Computed values

Substitutional copper on the gallium site (Cu_Ga) in gallium nitride (defect conc. 1E20/cm³, zero charge, 2 unpaired e⁻, directional avg.) was studied in r²SCAN + T-matrix and Boltzmann transport (remark: this method missed its lab check; leaves out scattering by the defect's spin or reorientation; rough, as its electronic state depends on the k-points), where its relative reduction in κ_ph (300 K) equals 51 % and its additional thermal resistivity at room temperature equals 4.4 m K/kW.
Within HSE06 (partly with r²SCAN force constants) + T-matrix and Boltzmann transport, substitutional iron on the indium site (Fe_In) in bixbyite indium oxide (Ia-3) (indium site with S6 site symmetry, charge +1, 4 unpaired electrons, no scattering by free carriers, 1e20 defects per cm³) (remark: the same calculation in r2SCAN missed its lab check on dopants that give free carriers; the defect's scattering is probably a little low; leaves out scattering by the defect's spin or reorientation; the change in the bonds probably reaches beyond the atoms calculated) is found to have a relative reduction in κ_ph (300 K) of 8.5 % and an additional thermal resistivity at room temperature of 7.3 m K/kW.
Within HSE06 (partly with r²SCAN force constants) + T-matrix and Boltzmann transport, Se on O's site in monoclinic HfO2 (P21/c) (threefold O site, neutral, Se relaxed off the site, 1e20 defects/cm³, averaged over directions) (remark: the same calculation in r2SCAN missed its lab check; the host's anharmonic force constants fit less well than usual) is found to have a relative reduction in κ_ph (300 K) of 21 % and an additional thermal resistivity at room temperature of 20 m K/kW.